Computed values

Q: What does DD-r²SCAN + one-dimensional multiphonon theory with HSE06 coupling give for an O monovacancy next to a S-for-O substitution in beta-Ga2O3 (first O site 3-coordinate by Ga, mean 1.91 Å, second O site 4-coordinate by Ga, mean 2.01 Å, spin-only moments 1 μB (charge +3) and 0 μB (charge +2)) (remark: one charge is never the lowest (negative U); the same atoms are lower as another defect; the pair isn't bound at some charges; the host also self-traps holes; the repulsion is overstated; such values missed their lab check badly, and real capture can be far faster)?
A: The direct multiphonon hole capture cross-section at 300 K, charge state +2 is 4.5e-24 cm².

Q: What does r2SCAN give for a W-for-Hf substitution in o-HfO2 (Pca21, No. 29) (total magnetic moment 0 μB for q = +2 and 1 μB for q = +1) (remark: such energies were too low in their lab check)?
A: The photon energy of vertical emission on electron capture at charge +2, if radiative is 1.66 eV, the vertical optical ionization energy, electron to the conduction band, initial charge state +1 is 3.44 eV, the Eem^vert (h⁺ capture, initial q = +1) is 1.50 eV and the optical ionization energy (vertical) for hole detrapping from charge +2 is 3.28 eV.

Task: estimate the HSE06 on r²SCAN+rVV10 geometries result for wurtzite Zn0.67Mg0.33O with cerium substituted on 4.17% of cation sites and a compensating cation-vacancy concentration of 4.17% of cation sites (no applied stress, one quasirandom Zn28Mg16Ce2O48 supercell, lowest-energy route found for polarity inversion of 48 f.u., path unconstrained) (remark: not checked against measurements).
Answer: ΔEsw (switching barrier) 36.7 meV per formula unit

Q: What does G0W0@ωB97X-D3(BJ)//ωB97X-D3(BJ) give for gaseous MoH2F3 (name: trifluorodihydridomolybdenum) (remark: not checked against measurements)?
A: The vertical ionization energy from occupied level 7 (counted from the HOMO, degenerate levels as one) is 15.3 eV, the vertical ionization energy from occupied level 8 (counted from the HOMO, degenerate levels as one) is 15.8 eV, the vertical ionization energy from occupied level 9 (counted from the HOMO, degenerate levels as one) is 16.2 eV, the vertical ionization energy from occupied level 10 (counted from the HOMO, degenerate levels as one) is 16.5 eV, the vertical ionization energy from occupied level 11 (counted from the HOMO, degenerate levels as one) is 16.9 eV and the vertical ionization energy from occupied level 12 (counted from the HOMO, degenerate levels as one) is 36.2 eV.

Task: estimate the binary-encounter-Bethe (BEB) theory on G0W0 levels//ωB97X-D3(BJ) result for gaseous SiHFI (name: fluoroiodosilyl radical) (remark: not checked against measurements).
Answer: peak position of the electron-impact ionization cross section 64 eV

Q: What does DD-RSH-CAM give for a Ni-for-Ge substitution in cristobalite-like GeSe2 (I-42d, No. 122) (remark: this method missed its lab check on levels)?
A: The PL FWHM (300 K, electron capture, initial charge -1) is 0.40 eV.

Q: What does r²SCAN+rVV10 give for the reaction O-AlMeCl* + H → O-AlCl* + CH4 (ligand's removal by a hydrogen atom; following O-H* + AlMe2Cl → O-AlMeCl* + CH4; the grafted Al is bonded to one O and one OH of the surface) on α-cristobalite SiO2(101) with 4.9 single silanols per nm² (1.63 nm² cell)?
A: The position of the slab's highest filled level on the vacuum scale following the reaction and release of any volatile product is -5.01 eV, the lowest unoccupied eigenvalue of the final-state slab (E_vac = 0, any gas-phase product removed) is -2.72 eV and the outward dipole of the supercell after the reaction and removal of any gaseous by-product, minus that of the pre-reaction surface is -0.03 e Å.

Q: What does r2SCAN give for interstitial Ta in NbSi2 (P6222) (remark: not checked against measurements; it pushes an atom of Nb off its site)?
A: The solution energy of Ta relative to bulk Ta is 4.62 eV.

Task: estimate the DD-PBE0 on HSE06 geometries result for an Y-for-La substitution next to a Ge-for-La substitution in hexagonal La2O3 (charge 0, spin 1/2, about Cs symmetry, nucleus: La with 7 O at 2.34 to 2.70 Å, 3.45 Å from the atom with the most spin, mean of 2 alike) (remark: this charge is never the stable one; the isotropic part lacks core polarization).
Answer: ¹³⁹La Fermi contact hyperfine coupling 16.7 MHz and lanthanum-139 axial hyperfine parameter b (with A∥ = a + 2b) 0.75 MHz

Task: estimate the r2SCAN result for a Ga atom (bonded to 4 O at 1.82 to 1.96 Å) in In-Ga-O in the amorphous phase (In:Ga at. ratio 1:5) (defect-free, melt-quenched sample 6) (remark: such values missed their lab check; a learned potential made the glass).
Answer: ⁷¹Ga quadrupolar coupling constant C_Q -19.2 MHz and quadrupolar asymmetry 0.41

Q: What does RPBE//rev-vdW-DF2 give for chd adsorbed on Mo(110) precovered with 1.7 C6H6 per nm² (1.75 nm² cell, chd: 1,3-cyclohexadiene) (remark: the same calculation in rev-vdW-DF2 missed its lab check on clean surfaces)?
A: The adsorption energy (negative values indicate binding) is -0.58 eV.

Task: estimate the r²SCAN+rVV10 result for the reaction In(CH3)3(g) → In(CH3)2* + CH3* (dissociative adsorption) at the two atoms of one dimer (bare As and bare As) on bare c(4×4)β-reconstructed GaAs(001) surface (middle dimer of the dimer group, 1.28 nm² slab cell).
Answer: product-state bond length of the newly formed In–As bond 2.68 Å and product-state bond length of the newly formed C–As bond 1.96 Å

Q: What does PBEsol give for W at the coincidence interface of Ir(111) with Al-terminated α-Al2O3(0001) (one solute atom per 0.77 nm², matched at 3:1 surface cells, rotated by 30°, Al2O3 strained by -1.1% and -1.1%) (remark: not checked against measurements; an idealized interface, with no sites tried inside the Al2O3; the cell's two interfaces act on each other across the thin layer)?
A: The segregation energy at the most stable site, relative to a substitutional site in bulk Ir (negative = favorable segregation) is -0.38 eV.

Q: What does LAK on r²SCAN geometries give for 4H-SiC (P63mc) with V on 2.78% of the C sites (1.3×10²¹ cm⁻³) (periodic array of neutral dopants, site beside 4 Si (hexagonal), at the undoped r2SCAN lattice, site symmetry m, no spin-orbit coupling) (remark: not checked against measurements; another form is close in energy, and other methods may prefer it)?
A: The theoretical mean energy of the lowest minority-spin V d level in the gap (above the valence band edge) is 0.82 eV, the theoretical bottom of the lowest minority-spin V d level in the gap (above the valence band edge) is 0.62 eV, the theoretical top of the lowest minority-spin V d level in the gap (above the valence band edge) is 1.22 eV, the filling of the lowest minority-spin V d level in the gap is 100 % and the share on V of the lowest minority-spin V d level in the gap is 45 %.

Task: estimate the r²SCAN+rVV10 result for the band of the antisymmetric stretch of H bonded to B and Ge (one mode per cell) at the reacting site after the step B2H6(g) → BH3* + BH3(g) (at two bonded surface atoms (bare Ge and bare Ge)) on otherwise H-covered Ge(110) (1.4 nm² cell) (remark: the product may have lower forms).
Answer: proportion of the band due to the named motion 75 %

Task: estimate the DD-r²SCAN result for an Ag-for-Sn substitution in rutile SnO2 (P42/mnm, No. 136) (total magnetic moment 1 μB for q = 0 and 2 μB for q = -1) (remark: such barriers missed their lab check, and real ones can be far lower).
Answer: ΔEb for electron capture, q = 0 (classical, from potential energy curves along the configuration coordinate) 0.40 eV, activation barrier for capture of an electron at charge 0, Marcus model 0.54 eV and nonradiative hole capture barrier in the Marcus approximation, charge state -1 before capture 0.21 eV

Task: estimate the ωB97M-V//ωB97X-D3(BJ) result for gaseous Hf(NHtBu)(OMe)3 (name: (tert-butylamido)trimethoxohafnium) (remark: the ion is at best metastable).
Answer: Hf 6s contribution to the orbital occupied by the extra electron at the optimized anion geometry 28 %, Hf 5d contribution to the orbital occupied by the extra electron at the optimized anion geometry 26 %, excess-electron orbital weight outside the occupied free-atom shells (relaxed anion) 32 % and r_rms of the extra electron's orbital in the relaxed anion 2.9 Å

Q: What does ωB97M-V/C-PCM//B3LYP-D4 give for the aqueous SiF3-OSiH3 + F⁻ reaction (Si–O cleavage, SiO2 cluster model) (1 extra explicit H2O, 1 M etchant, associative mechanism) (remark: this method missed its lab check; with so few waters the separated reactants lie too high, so the etchant seems too reactive)?
A: The Gibbs free energy of the reactant complex relative to the separated reactants at 25 °C is 29.2 kJ/mol, the relative free energy ΔG of the adduct IM1 at 25 °C (separated reactants taken as zero) is -55.5 kJ/mol, the ΔG_TS2 (Si-F bond forming + H transfer, T = 25 °C, relative to the free reactants) is 13.3 kJ/mol, the ΔG(separated reactants → adduct Int2) at 25 °C is -59.6 kJ/mol, the free energy of the third activated complex (H transfer) relative to the sum of the individual reactant free energies at 25 °C is -1.7 kJ/mol and the relative Gibbs energy of intermediate 3 (adduct, 25 °C, separated reactants = 0) is -35.9 kJ/mol.

Q: What does harmonic transition-state theory on rev-vdW-DF2 give for Ta(CH3)3Cl2(ads) → Ta(CH3)3Cl(ads) + Cl(ads) on Al-terminated Al3Ta(110) at an Cl precoverage of 7.2 nm⁻² (A = 1.4 nm²) (remark: this method missed its lab check on clean surfaces' barriers; the surface itself rearranges; the layer rearranges into a lower form than its reference; the layer has a lower arrangement that the search missed; the barrier may be far too high, as the path may not begin at the reactant's lowest pose; counts from the reactant's rearranged layer; may include a further rebuilding of the surface; only an estimate, as no saddle converged; may be too fast, as any rise to the separated fragments isn't counted)?
A: The log10 k_fwd (s⁻¹) at 200 °C is -4.2, the log10 k_fwd (s⁻¹) at 300 °C is -1.0 and the log10 k_fwd (s⁻¹) at 400 °C is 1.2.

Q: What does PBEsol on r²SCAN geometries give for Mn diffusing by the vacancy mechanism in W2C (P-31m, No. 162) (substitutional on the W site, paired with V_W)?
A: The μ(Mn) in the lowest-energy state is 2.04 μB.

Task: estimate the HSE06 result for a Si dangling bond backed by three C near the nitrided SiO2/4H-SiC interface on the polar faces (0.7 Å into the 4H-SiC from interface 1, the Si face, (0001), of 4H-SiC against nitrided SiO2, total charge -1, reaction: Si-H + H in a bond of the channel → bare Si + H2) (remark: one path at one site in one model; the bonds that change differ from those named; only one step of a longer route, starting from an intermediate; this method missed its lab check).
Answer: energy of the initial state relative to the neutral dangling bond alone, H2 in the gas and an electron at the conduction edge of 4H-SiC -0.74 eV, energy of the transition state relative to the neutral dangling bond alone, H2 in the gas and an electron at the conduction edge of 4H-SiC 0.76 eV and energy of the final state relative to the neutral dangling bond alone, H2 in the gas and an electron at the conduction edge of 4H-SiC 0.02 eV

Q: What does transition-state theory on HSE06-D3(BJ)//r²SCAN+rVV10 give for the etch step (*Si)(*SiF)2SiF + NH3(g) → (*Si)(*SiF)2Si(NH2) + HF(g) (NH3 replacing F) on F-terminated Si(110) (one F per surface Si atom) (in-plane cell area of 1.25 nm²) (remark: r2SCAN+rVV10 missed its lab check on barriers; the products lie above the transition state)?
A: The log10 of the reaction rate per free site in s⁻¹ from the gas phase at 1 Torr and 25 °C is -5.4, the log10 of the reaction rate per free site in s⁻¹ from the gas phase at 1 Torr and 250 °C is -2.3, the log10 of the reaction rate per free site in s⁻¹ from the gas phase at 1 Torr and 600 °C is -0.5, the log10 of the forward rate constant (s⁻¹) at 25 °C, starting from the adsorbed reactant is -4.3, the log10 of the forward rate constant (s⁻¹) at 250 °C, starting from the adsorbed reactant is 2.9 and the log10 of the forward rate constant (s⁻¹) at 600 °C, starting from the adsorbed reactant is 6.7.

Task: estimate the r2SCAN result for orthorhombic MgZnO2 (Pmc2₁) doped with Ga at 3.12% of the Zn sites, i.e. 6.6×10²⁰ Ga per cm³ (non-SOC calculation, ordered alloy host at its undoped r2SCAN lattice constants, periodic neutral impurity array) (remark: not checked against measurements).
Answer: shift of the lowest VBM sublevel (doped − undoped) -0.067 eV, spectral weight of the lowest sublevel of the split valence band edge 30 %, shift caused by doping in the second lowest of the levels split from the top of the valence band 0.028 eV and spectral weight of the second-lowest VBM-derived level 61 %

Q: What does r²SCAN with a full core hole give for an O atom (neighbours Ga at 1.89 Å (which has 3 O), In at 2.14 Å (5 O), In at 2.29 Å (5 O), In at 2.29 Å (6 O); 2.27 Å from the defect) at an O vacancy (charge 0; the missing O was bonded to 2 In and 1 Ga; nearest metals Ga at 1.5 Å, In at 1.6 Å, In at 2.3 Å, In at 3.2 Å and In at 3.5 Å) in a-In–Ga–Zn–O with cation ratio In:Ga:Zn = 10:1:1 (broadened by 1 eV, energy scale aligned to the experimental peak of ZnO) (remark: such values missed their lab check; a learned potential made the glass)?
A: The O K-edge onset energy (σ = 0.25 Mb) is 531.48 eV, the center of gravity of the O K-edge absorption from 528 to 548 eV is 538.43 eV, the O K-edge XAS peak position (1st of 4 peaks) is 534.0 eV, the O K-edge NEXAFS peak energy (2nd peak out of 4) is 537.9 eV, the O K-edge absorption peak energy (3rd of 4 peaks) is 541.2 eV and the O K-edge XAS peak position (4th of 4 peaks) is 544.6 eV.